Calculated properties

compound  space group  case  functional  remark  vacuum work function [eV]
TiFeCoGa  F-43m  (110) surface, 6.1 Å film  DFT-PBEsol  -  4.65
(100)-oriented Ga2IrRuLa surface  I-4m2, No. 119  4.4 Å film  DFT-PBEsol  -  3.96
(010)-oriented Mo2TiZrC4 surface  C2/m, No. 12  7.7 Å film  DFT (LDA)  -  4.11
(0001)-oriented Ru3V surface  P63/mmc, No. 194  4.2 Å film  HISS  -  4.65
(10-10)-oriented Al3Ru6TaTi2 surface  P-3m1, No. 164  3.7 Å film  DFT-HSE06  -  4.28
(100)-oriented AlZnFe2 surface  I-4m2, No. 119  7.2 Å film  DFT-HSE06  -  4.23
(100)-oriented TaTi surface  P4/nmm, No. 129  14.7 Å film  DFT (LDA)  -  3.82
(101)-oriented Ir4Sc2Mg2B surface  I4/mmm, No. 139  18.7 Å film  DFT (LDA)  -  4.26
(101)-oriented θ-CuAl2 surface  -  5.6 Å film  DFT (LDA)  -  4.62
(001)-oriented TiTe surface  Pnma, No. 62  10.0 Å film  HISS+SOC  -  4.11
(100)-oriented InTi8 surface  I4/mmm, No. 139  8.9 Å film  DFT-HSE06  -  3.20
(101)-oriented Pt5V4Nb surface  P4/mmm, No. 123  10.7 Å film  SOGGA  -  4.50
D019 Ti3Sn  P63/mmc  (0001) surface, 4.7 Å film  DFT-PBEsol  -  4.34
(11-20)-oriented NiPtO2 surface  R-3m, No. 166  5.7 Å film  DFT-HSE06  not the ground state; doubtful  5.21
(100)-oriented NiLa5Te2 surface  Pbam, No. 55  12.1 Å film  DFT-HSE06  -  2.73
(101)-oriented Ti3Sb surface  I4/mcm, No. 140  11.6 Å film  r2SCAN+SOC  -  3.65
SnNiPd  -  film with its surfaces parallel to the (010) planes, about 9 Å thick (on the ordered crystal's own axes), with Cu for the outermost Pd  vdW-DF-cx  -  4.31
CoPdZn2  P4/mmm  (110) surface, 4.1 Å film  DFT-r2SCAN  -  4.41
(100)-oriented Pt2CoCr surface  I4/mmm, No. 139  3.7 Å film  DFT-r2SCAN  not the ground state  4.84
(11-20)-oriented RuSrGe3 surface  P63/mmc, No. 194  6.1 Å film  DFT-PBEsol  -  4.23
(100)-oriented Cu2Au3Pd3 surface  Immm, No. 71  5.9 Å film  HSE12  -  4.93
(110)-oriented Pt3Mo surface  Pmmm, No. 47  6.8 Å film  MS-B86bl  -  5.28
(11-20)-oriented Al2Pd4TiHf surface  P-6m2, No. 187  10.6 Å film  DFT-HSE06  -  4.42
(010)-oriented RuLaSi2 surface  P21/m, No. 11  6.1 Å film  DFT-PBEsol  -  3.80
(110)-oriented InPd2Zr surface  P4/mmm, No. 123  4.8 Å film  DFT (LDA)  -  4.05
(111)-oriented TaH2 surface  Fm-3m, No. 225  5.2 Å film  DFT-HSE06  -  4.21
(11-20)-oriented ZnCuTe2 surface  P3m1, No. 156  6.2 Å film  DFT-r2SCAN  -  5.47
(100)-oriented In2La4O surface  I4/mmm, No. 139  12.2 Å film  MVS  -  2.64
(100)-oriented Al2AuTi3 surface  Cmmm, No. 65  5.8 Å film  DFT-HSE06  -  4.02
(10-10)-oriented CoWGe surface  P-62m, No. 189  15.6 Å film  DFT-HSE06  -  4.41
(0001)-oriented SnPd2Se3 surface  P-3m1, No. 164  5.0 Å film  DFT-HSE06  -  4.13
GaGe2Sb  I-42d  (110) surface, 8.4 Å film  r2SCAN+SOC  -  4.51